The (100) face of C38-type manganese aluminum germanide (thickness t = 5.8 Å) was studied in optB86b-vdW, where its work function φ equals 4.7 eV.
The (100) surface of BaNi2AsP (I4mm) (7.9 Å film) was studied in WC, where its work function φ equals 3.7 eV.
Within PBEsol, the (100) surface of MoPtNi (Imm2) (4.0 Å film) is found to have a work function φ of 5.0 eV.
Within r2SCAN, the (100) face of MoTi3Si2C6 (C2, no. 5) (thickness t = 9.7 Å) is found to have a work function φ of 3.9 eV.
The (001) surface of CoNiGeSi (P21/m) (11.7 Å film) was studied in r2SCAN, where its work function φ equals 4.6 eV.
Within LDA, the (10-10) face of Nb2GaC (niobium gallium carbide) (P63/mmc, no. 194) (thickness t = 5.4 Å) is found to have a work function φ of 4.6 eV.
A two-dimensional crystal of MoNbS4 (C2/m, no. 12) (number of layers: 1) was studied in LDA, where its work function φ equals 6.2 eV.
The (11-20) face of LaLu (P-6m2, no. 187) (thickness t = 10.6 Å) was studied in revPBE+D3(BJ), where its work function φ equals 2.7 eV.